Task: estimate the GGA-PBEsol result for the (001) facet of Pd (9.8 Å film) (remark: doubtful: it includes the strain energy of another functional's geometry).
Answer: surface energy σ 2.00 J/m2
In experiments on Pd (fcc, Fm-3m), the mean surface energy is 2.1 J/m².

Q: What does SCAN give for the (0001) facet of trigonal Te (P3_121, #152) (4.0 Å film)?
A: The surface energy σ is 0.51 J/m2.

Q: What does CHGNet 0.3.0 (machine-learned potential) give for the (010) facet of H-BLaO3 (5.1 Å film)?
A: The surface energy σ is 0.72 J/m2.

Q: What does PET-OMat-S (machine-learned potential) give for the (110) facet of half-Heusler HfNiSi (4.0 Å film)?
A: The surface energy σ is 2.07 J/m2.

Task: estimate the AM05 result for the (010) facet of orthorhombic NiSi (Pmmn, #59) (4.9 Å film).
Answer: surface energy σ 2.19 J/m2

Task: estimate the SevenNet-0 (machine-learned potential) result for the (11-20) surface of Al4PAs2Sb (R3m) (4.1 Å film).
Answer: surface energy σ 0.43 J/m2

Task: estimate the PBE+D3(BJ) result for the (11-20) surface of CdZn4S4Te (R3m) (4.0 Å film) (remark: doubtful: it includes the strain energy of another functional's geometry).
Answer: surface energy σ 0.48 J/m2

Task: estimate the vdW-DF-C09 result for the (110) facet of tetragonal MoNTi (I4_1md, #109) (5.9 Å film) (remark: doubtful: it includes the strain energy of another functional's geometry).
Answer: surface energy σ 3.33 J/m2

Q: What does GGA-PBEsol give for the (10-10) facet of rhombohedral AlMg (R-3m, #166) (3.5 Å film)?
A: The surface energy σ is 0.93 J/m2.

Q: What does AM05 give for the (0001) facet of rhombohedral MoW4 (R-3m, #166) (9.1 Å film) (remark: doubtful: it includes the strain energy of another functional's geometry)?
A: The surface energy σ is 4.13 J/m2.

Task: estimate the GGA-PBE result for the (010) facet of monoclinic C4PdPtRb4 (C2/m, #12) (10.7 Å film) (remark: doubtful: it includes the strain energy of another functional's geometry).
Answer: surface energy σ 0.45 J/m2

Task: estimate the GGA-PBE result for the (111) surface of PdCd3 (Pm-3m) (7.2 Å film) (remark: doubtful: it includes the strain energy of another functional's geometry).
Answer: surface energy σ 0.48 J/m2